* cubic CsRbNaIrCl6 (space group F-43m): r2SCAN (remark: doubtful: the cell and its end members may not have kept one structure) excess enthalpy over a mechanical mixture of Fm-3m Rb2NaIrCl6 and Fm-3m Cs2NaIrCl6 1.323 meV per atom
* Ge5Sn3 (space group R3m): MACE-MPA-0 (machine-learned potential) E_f 0.05 eV atom⁻¹
* Ba2HgO2Br2 (space group C2/m), -1.2% uniaxial strain along [001]: SevenNet-l3i5+D3(BJ) (machine-learned potential) strain-induced change in total energy 0.479 meV per atom, σ_uniaxial (tensile > 0) -0.479 GPa
* monoclinic Sr2As2O2Te3 (space group C2/m): r2SCAN lowest zone-center optical phonon frequency (negative if imaginary) -62.23 cm-1